{"compound": "Ag in place of one Ni atom 5.2 Å below the ferromagnetic Ni(100) surface", "method": "rev-vdW-DF2", "vertical position of Ag above the clean surface's outermost atoms [Å]": -5.14, "shift of Ag from its lattice site [Å]": 0.05, "Ag–Ni NN distance [Å]": 2.52, "QTAIM charge of Ag [e]": -0.16, "magnetic moment change of the slab [μB]": -0.9, "maximum displacement of the host atoms [Å]": 0.13}